According to HSE06-D3(BJ)//r2SCAN+rVV10 with a ωB97M-V cluster correction, the etch step (*Si)(*SiH)2SiH + H2O(g) + H2O(g) → (*Si)(*SiH)2Si(OH) + H2(g) + H2O(g) (H2O replacing H, with a second H2O as the proton's relay) on Si(110), with one H on each top Si atom (1.25 nm² cell) (remark: r2SCAN+rVV10 missed its lab check on barriers) has an activation barrier (from the adsorbed state) of 1.65 eV, a transition-state energy (relative to the separated reactants) of 1.16 eV and a reverse barrier (from the adsorbed products) of 2.01 eV.

According to r2SCAN+rVV10, the etch step SF4(g) → F (on 1 Ti) + SF3 (on 1 O) (SF4 breaking its S-F bond) on clean (110) facet of rutile-structured TiO<sub>2</sub> (1.15 nm² slab cell) (remark: not checked against measurements; no saddle was found; sensitive to the slab's thickness; the barrier from the intact adsorbed state is unknown) has an activation barrier (from the start of the path) of 0.00 eV.

According to ωB97M-V//r2SCAN+rVV10 with a CCSD(T) cluster correction, the reaction O-H* + SiH2(NEt2)2 → O-SiH2(NEt2)* + HNEt2 (first ligand exchange) on α-cristobalite SiO<sub>2</sub>(101) with single silanols (one OH per surface Si) at 4.9 per nm² (in-plane supercell area 1.63 nm²) (remark: r2SCAN+rVV10 missed its lab check on barriers) has an activation barrier (from the adsorbed state) of 0.28 eV, a transition-state energy (relative to the separated reactants) of -0.76 eV, a reverse barrier (from the adsorbed products) of 0.72 eV and an overall barrier (largest rise from any state to a later one, desorption included) of 0.45 eV.

At the r2SCAN+rVV10 level, the reaction In (adatom) + Si (top layer) → In (top layer) + Si (adatom) (an adatom's exchange into the top layer) on clean Si(001)-2×1 at an in-plane strain of −1.5% (in-plane supercell area 2.29 nm²) (remark: not checked against measurements) shows an activation barrier of 1.76 eV and a reverse barrier of 0.79 eV.

At the rev-vdW-DF2//r2SCAN+rVV10 level, the etch step (*N)2(*NH)Si(OCH3) + H2O(g) → (*N)2Si(OCH3)(OH)···*NH2 (H2O adding across the Si-N back bond (to *NH)) on β-Si<sub>3</sub>N<sub>4</sub>(0001) with NH<sub>2</sub> and NH coverages of 6.0 and 6.0 nm⁻² (A<sub>cell</sub> = 1.50 nm²) (remark: r2SCAN+rVV10 missed its lab check on barriers) shows an activation barrier (from the adsorbed state) of 1.86 eV, a transition-state energy (relative to the separated reactants) of 1.38 eV and a reverse barrier of 0.57 eV.

According to optB88-vdW//r2SCAN+rVV10, the reaction [C6H6N]* + Ru(PhEt)(Et-chd) → [C6H6N]Ru(PhEt)* + Et-chd (Ru(PhEt)(Et-chd) = (1-ethyl-1,4-cyclohexadiene)(ethylbenzene)ruthenium) at a full inhibitor layer of aniline (bound by aniline → C6H6N* + ½ H2; 4.5 per nm²), less one molecule per cell, on clean (100) surface of TiN (in-plane cell area 1.78 nm²) (remark: not checked against measurements; from a constrained structure, not a true saddle; its electronic state is in doubt) has an activation barrier (from the adsorbed state) of 2.45 eV.

At the r2SCAN+rVV10 level, the reaction Cl* + H* → HCl(g) (recombinative desorption) at neighbouring atoms of two dimers in one row (Si-Cl and Si-H) on otherwise clean Si(001)-2×1, with one Ge atom just under the site (2.36 nm² cell) (remark: this method missed its lab check on barriers; no saddle was found) shows an activation barrier of 2.82 eV.

At the optB88-vdW//r2SCAN+rVV10 level, the reaction C4H4N* + H2 → pyrrole + H* at a full inhibitor layer of pyrrole (bound by pyrrole → C4H4N* + ½ H2; 4.6 per nm²) on clean Mo(110) (in-plane cell area 1.54 nm²) (remark: r2SCAN+rVV10 missed its lab check on layers' densities and losses; a higher saddle may lie on the way) shows an activation barrier (from the adsorbed state) of 0.80 eV, a transition-state energy (relative to the separated reactants) of 0.70 eV and a largest barrier from a minimum on the path itself of 1.35 eV.

At the rev-vdW-DF2//r2SCAN+rVV10 level, the etch step (*Ge)2(*GeH)GeH + CF2(g) → (*Ge)(*GeH)GeH-CF2-*Ge (CF2 inserting into the Ge-Ge back bond) on Ge(100)-(2×1), with one H on each dimer atom (1.28 nm² cell) (remark: r2SCAN+rVV10 missed its lab check on barriers) shows an activation barrier (from the adsorbed state) of 0.35 eV, a transition-state energy (relative to the separated reactants) of 0.17 eV, a reverse barrier of 1.52 eV and an overall barrier (largest rise from any state to a later one) of 0.35 eV.

At the PBE0-D3(BJ) on r2SCAN+rVV10 geometries level, the reaction Si-O + H2O → Si-OH + H-O of one molecule with one Si-O bond in Si<sub>30</sub>B<sub>8</sub>O<sub>72</sub> model of borosilicate glass with four B for every 15 Si (for the bond with the lowest-energy transition state found) (remark: barely checked against measurements; the glass is a bond-switching model; probably about 0.2 eV too low, to judge by coupled cluster on molecules) shows an activation barrier (from the molecule's lowest state beside the bond) of 0.55 eV.

According to rev-vdW-DF2//r2SCAN+rVV10, the reaction AsH2* → AsH* + H* (decomposition of an adsorbed fragment; the group's H moves to a surface As atom that is three or more bonds from its site, and its As atom bonds to a surface Ga atom that is two bonds from its site) at a threefold atom at the trench's edge and the dimer atom that it bears (Ga-AsH2 and As-H) on β2 phase of the otherwise clean GaAs(001)-(2×4) surface (in-plane supercell area 2.55 nm²) (remark: r2SCAN+rVV10 missed its lab check on barriers) has an activation barrier of 1.28 eV and a reverse barrier of 0.70 eV.

At the r2SCAN+rVV10 level, the reaction GaH(g) + H* → GaH2* (insertion in a surface bond) at a surface In atom on H-covered InN(0001) surface (H on 3 of every 4 surface atoms, 1.30 nm² slab cell) (remark: not checked against measurements) shows an activation barrier (from the adsorbed state) of 0.97 eV, a transition-state energy (relative to the separated reactants) of -1.67 eV, a reverse barrier of 0.03 eV and an overall barrier (largest rise from any state to a later one) of 0.97 eV.

At the rev-vdW-DF2//r2SCAN+rVV10 level, the ligand transfer F* + BBr3 → Br* + BFBr2, which hands Br to a top Al atom (originally bonded to 3 O and 3 F) on F-terminated α-Al<sub>2</sub>O<sub>3</sub>(0001) (15.3 F/nm²) (1.37 nm² slab cell) (remark: r2SCAN+rVV10 missed its lab check on barriers; a surface atom is also pulled from its site) shows an activation barrier (from the adsorbed state) of 2.63 eV, a transition-state energy (relative to the separated reactants) of 2.34 eV, a reverse barrier (from the adsorbed products) of 0.83 eV and an overall barrier (largest rise from any state to a later one, desorption included) of 2.63 eV.

At the r2SCAN+rVV10 level, the reaction O-H* + WCl5 → O-WCl4* + HCl on amorphous HfO2 with 6.7 OH per nm² (1.19 nm² cell) (remark: this method missed its lab check on barriers; a higher saddle may lie on the way; includes a rearrangement of the surface; one patch of a glass that a learned potential made; other bonds change too; the saddle may be that of another motion) shows an activation barrier (from the adsorbed state) of 1.00 eV.

At the rev-vdW-DF2 on r2SCAN+rVV10 geometries level, the reaction Si-O + H2O → Si-OH + H-O of one molecule with one Si-O bond in amorphous ZrSiO4 (at one 1.64 Å bond picked for a low transition state, with the attacked Si bonded to 4 O, and the leaving O to 1 Si and 2 Zr at angles of 100° and 137° to the bond) (remark: barely checked against measurements; a learned potential made the glass; other bonds change too; probably about 0.2 eV too low, to judge by coupled cluster on molecules; the search is unsure in glasses with a metal; the highest of 2 saddles; includes the molecule's move from another atom, where it may react more easily; the attacked bond doesn't fully break) shows an activation barrier (from the molecule's lowest state beside the bond) of 1.12 eV.

According to rev-vdW-DF2//r2SCAN+rVV10, the reaction C4H10O3P* + H2 → BuPO3H2 + H* at a full inhibitor layer of butylphosphonic acid (bound by BuPO3H2 → PC4H10O3* + ½ H2; 5.7 per nm²) on clean Ru(0001) (in-plane cell area 1.57 nm²) (remark: r2SCAN+rVV10 missed its lab check on layers' densities and losses; includes a rearrangement of the surface) has an activation barrier (from the adsorbed state) of 0.94 eV.